formula; symmetry; case; theory; surface energy per unit area [J/m²]
BiNaSe2; Fd-3m; (100) surface; r2SCAN+rVV10; 0.38